Simulation summary

| Formula | Space group | Method | Result |
|---|---|---|---|
| tetragonal Co2LiGe | P4/mmm | r²SCAN | D(E) averaged from about 0.4 eV below to about 0.4 eV above EF 0.615 states/eV per atom |
| orthorhombic Mg2La2BiSbO | Cmcm | GGA-PBEsol | D(E) averaged from about 0.4 eV below to about 0.4 eV above EF 0.463 states/eV per atom; excess enthalpy over a mechanical mixture of I4/mmm Mg2La2Sb2O and I4/mmm Mg2La2Bi2O 2.507 meV/atom |